r2SCAN+rVV10 run on amorphous HfO₂ surface with F at an areal density of 6.7 atoms/nm², F atom (bonded to Xe) of intact adsorbed XeF2, coverage = 0.84/nm2 (remark: one small patch, and a learned potential made the glass; the surface is metastable, as it has a lower form; at best metastable, as a reacted form is lower) finished: F–Xe bond length = 1.95 Å, height z (z = 0 at the top heavy atom of the adsorbate-free surface) = 2.4 Å